Computed values

| crystal | symmetry | functional | polycrystalline transverse sound velocity [km/s] | Debye temperature from elastic wave velocities [K] |
|---|---|---|---|---|
| ScIn$_{3}$GaN$_{5}$ | Imm2, #44 | PBEsol | 2.965 | 407.6 |
| Li5Y3 | Amm2 | PBEsol | 2.327 | 266.2 |
| Ti$_{4}$Zn$_{2}$Al$_{3}$Ga$_{3}$ | Cm, #8 | PET-OMAD-S (machine-learned potential) | 3.592 | 479.1 |
| Mg$_{2}$Zr$_{2}$PdPt$_{3}$ | Imm2, #44 | SevenNet-l3i5 (machine-learned potential) | 1.568 | 200.6 |
| TiMn$_{3}$Co$_{4}$ | Im$\bar{3}$m, #229 | PET-OMat-S (machine-learned potential) | 3.502 | 506.4 |
| Cs$_{2}$NaLiGe$_{2}$F$_{12}$ | C2, #5 | PET-MAD-S 1.6+D3(BJ) (machine-learned potential) | 1.784 | 229.5 |
| MnNi$_{3}$Sn$_{8}$ | P422, #89 | MACE-MPA-0 (machine-learned potential) | 1.971 | 242.9 |
| MoCu$_{3}$RuNi$_{3}$ | Pmm2, #25 | PET-OMat-S (machine-learned potential) | 2.527 | 366.8 |
| VNiPtSi$_{3}$ | I2$_{1}$2$_{1}$2$_{1}$, #24 | PET-OMat-S (machine-learned potential) | 2.542 | 346.4 |
| Ti3Si5Ge | C2 | PET-MAD-S 1.6 (machine-learned potential) | 4.766 | 646.1 |
| Rb$_{3}$Tl$_{3}$Cl$_{2}$Br$_{4}$ | Cm, #8 | PBEsol | 1.235 | 124.7 |
| Ga$_{2}$Al$_{2}$Te$_{3}$Se$_{3}$ | P1, #1 | PET-OMat-S (machine-learned potential) | 2.025 | 216.3 |
| Zr$_{3}$TiSi$_{4}$O$_{16}$ | C2, #5 | MACE-MPA-0+D3(BJ) (machine-learned potential) | 4.377 | 681.6 |
| IrRh2Co2Ni3 | Fmmm | MACE-MPA-0 (machine-learned potential) | 3.212 | 459.9 |
| Ag$_{10}$Cu$_{3}$Au | Pm, #6 | EAM (force field) | 1.742 | 231.4 |
| Zr$_{2}$Ti$_{3}$Al$_{3}$ | F222, #22 | MACE-MPA-0 (machine-learned potential) | 3.159 | 400.7 |
| CdHg$_{5}$S$_{2}$Se$_{4}$ | P1, #1 | Stillinger-Weber (force field) | 1.713 | 190.4 |
| Zr4V8W4CN7 | Fmm2 | MACE-MPA-0 (machine-learned potential) | 3.292 | 478.9 |
| Hg2MgZnSe4 | I-4 | PET-OMat-S (machine-learned potential) | 1.700 | 187.2 |
| Ni$_{6}$Fe$_{4}$CoPt | P1, #1 | MACE-MPA-0 (machine-learned potential) | 2.839 | 415.7 |
| Y$_{4}$BS$_{3}$ | Cmmm, #65 | PBEsol | 3.631 | 440.2 |
| Sr$_{8}$ZnAg | Cmmm, #65 | r²SCAN | 1.723 | 160.4 |
| Ba$_{4}$Zn$_{2}$As$_{2}$BiSb | Pm, #6 | SevenNet-0 (machine-learned potential) | 1.462 | 146.3 |
| CsK$_{3}$Li$_{2}$Sb$_{2}$ | Pm, #6 | PET-MAD-S 1.6 (machine-learned potential) | 1.624 | 160.8 |
| Sr$_{2}$Pd$_{6}$Ga | C2/m, #12 | PBEsol | 2.046 | 258.2 |
| ordered Ti$_{4}$Al$_{1.5}$Ga$_{1.5}$ | C2/m, #12 | SevenNet-0 (machine-learned potential) | 2.900 | 380.8 |
| Cs$_{4}$K$_{4}$TeSe$_{3}$ | I4mm, #107 | PET-OMat-S (machine-learned potential) | 1.299 | 123.1 |
| Ta$_{4}$Nb$_{5}$W | Amm2, #38 | PET-MAD-S 1.6 (machine-learned potential) | 1.520 | 195.5 |
| Co$_{2}$PdNi$_{4}$ | R$\bar{3}$m, #166 | PBEsol | 3.323 | 494.3 |
| Cr$_{2}$Cu$_{2}$SbS$_{6}$ | C2/m, #12 | r²SCAN | 2.084 | 252.0 |
| La$_{8}$Sb$_{3}$As$_{2}$S$_{3}$ | C2/m, #12 | MACE-MPA-0 (machine-learned potential) | 2.446 | 260.0 |
| Mo$_{2}$Ir$_{5}$Pt | Amm2, #38 | MACE-MPA-0 (machine-learned potential) | 3.148 | 427.5 |